revTPSS predicts that HfTaC (Pnma) has a formation energy from the elements of -0.67 eV atom⁻¹. r2SCAN+rVV10 gives monoclinic SbB₃O₆ (C2) a formation energy from the elements of -2.32 eV atom⁻¹. DFT-r2SCAN predicts that cubic V₃Co (110) (Pm3̄n) (NM calculation) has a γ_surf of 3.42 J/m2. DFT-HSE06 predicts that triclinic Hg₂Mo₂O₇ (P1̄) has a computed minimum direct energy gap of 3.39 eV, a computed Eg (with SOC) of 3.41 eV, a calculated density of 6.68 g/cc and an energy relative to the most stable decomposition products of 9 meV atom⁻¹. r2SCAN+rVV10 predicts that BiSe2 (C2/m) has a V/N of 27.8 A^3/atom. DFT-r2SCAN gives trigonal Mn₃Nb₆O₁₁ (P3̄m1) a calculated density of 6.12 g/cc, an energy relative to the most stable decomposition products of -38 meV atom⁻¹ and an energy of cohesion of 6.33 eV atom⁻¹. DFT-HSE06 predicts that lisiguangite (BiCuPtS₃) has a computed band gap Eg of 1.27 eV. DFT-r2SCAN gives cubic TlCu₃S₃ (111) (Pm3̄n) an electron work function of 5.23 eV. a search for hops corrected in HSE06 (with a learned potential, which alone relaxed some or all structures) predicts that InGa3N4 (Cm) has a copper interstitial migration energy along the most favorable pathway (HSE06) of 0.302 eV. G0W0 with spin-orbit coupling gives orthorhombic BaCdS₂ (Pnma) a computed band gap Eg of 3.17 eV. r2SCAN, against HSE06's band edges gives interstitial As (Asᵢ) in monoclinic SnSi₂O₆ (C2/c) a donor level below the CBM of 1.51 eV, an acceptor ionization energy of 5.08 eV and a depth of the defect's deepest level from the nearer band edge of 2.29 eV. DFT-HSE06 predicts that tetragonal ordered BaHf₀.₁₈₇₅Zr₀.₀₆₂₅Ti₀.₇₅O₃ (I4mm) has a net magnetization of 0.00 μB per atom. r2SCAN+rVV10 gives tetragonal AgGa₅Se₈ (P4̄2m) a formation energy from the elements of -0.64 eV atom⁻¹. HSE06, as a correction to r2SCAN predicts that zinc-blende GaAs (110) (F4̄3m) has an ionisation potential at the HSE06 level of 5.29 eV and an EA (HSE06) of 3.95 eV. In experiments on it, the ionisation energy is 5.5 eV (zinc blende, single crystal, (110) face, cleaved in UHV) and the electron affinity is 4.07 eV (single crystal, (110) face, photoelectric threshold minus gap). DFT-r2SCAN predicts that the neutral Y vacancy (VY) in rhombohedral Y₂CoNi₅ (R3m) (yttrium chemical potential at its upper limit) has a formation enthalpy of 2.06 eV. the free ion's multiplets gives rhombohedral Ba₂PrSbO₆ (R3̄) a free-ion μ_eff of the f ion at room temperature of 3.6 μB. DFT-r2SCAN predicts that interstitial S (Sᵢ) in tetragonal Ti₃Cu₂ (I4/mmm) has a binding energy of a single interstitial S atom of 2.55 eV, a volume occupied by a single inserted S atom of 19.0 Å^3 and a change in total magnetic moment of the cell on adding one S atom of 0.40 μB. DFT-r2SCAN gives tetragonal Sc₂Mg₃Co (P4/mmm) a bulk modulus of 56 GPa. DFT-r2SCAN predicts that BaMn3O6 (Pnma) has a V/N of 12.8 A^3/atom. DFT-r2SCAN gives trigonal V₄Ga₂CN (101̄0) (P3̄m1) a γ_surf of 1.84 J/m2. DFT-HSE06 gives orthorhombic KBaNbS₄ (Pnma) a computed minimum direct energy gap of 2.97 eV and a computed Eg (with SOC) of 2.97 eV. DFT-PBEsol predicts that cubic Pt₇Ge (Fm3̄m) has a modulus of rigidity of 57 GPa and a Young's modulus of elasticity of 158 GPa. DFT-r2SCAN predicts that Cu₂Cd Laves phase (P6₃/mmc) has a modulus of rigidity of 33 GPa and a Young's modulus of elasticity of 90 GPa. DFT-r2SCAN predicts that monoclinic MnSi₁₇N₂₄ (Pm) has a largest site-resolved magnetic moment of 2.28 μB, a μ_0M_s of 0.00 T and a FM stabilisation energy against the most favourable competing order of -2 meV per magnetic atom. DFT-r2SCAN predicts that xilingolite (Pb₃Bi₂S₆) has a r2SCAN high-frequency relative permittivity of 12.66. r2SCAN+rVV10 predicts that orthorhombic Sr2Si (Pnma) (remark: another defect is cheaper) has a minimum swap energy ΔE_swap over pairs of unlike atoms of 4.43 eV. r2SCAN+rVV10 gives the (110) surface of Cd3BeTe4 (P-43m) a semilocal electron affinity χ = E_vac − EC of 3.64 eV and an IE (semilocal DFT) of 5.51 eV. DFT-r2SCAN gives hexagonal PrPdSb (0001) (P6₃/mmc) an electron work function of 1.96 eV. HSE06, as a correction to r2SCAN gives weberite Ca₂Sb₂O₇ (010) (against: GaN) (remark: a learned potential puts a cut that couldn't be used 0.31 J/m² lower) an ionisation potential at the HSE06 level of 5.99 eV and an EA (HSE06) of 2.13 eV. r2SCAN+rVV10 predicts that tetragonal Ag₈Cu₈Zn₈Sn₇OsSe₃₂ (I4̄) has a formation energy from the elements of -0.39 eV atom⁻¹. r2SCAN+rVV10 predicts that monoclinic RbAlI₃ (010) (P2₁/c) has a γ_surf of 0.16 J/m2. DFT-r2SCAN gives EuMg2Ag (Cmcm) a calculated density of 5.03 g/cc, an energy relative to the most stable decomposition products of -15 meV atom⁻¹, an energy of cohesion of 2.34 eV atom⁻¹ and a density of states at the Fermi level of 0.57 per eV per atom.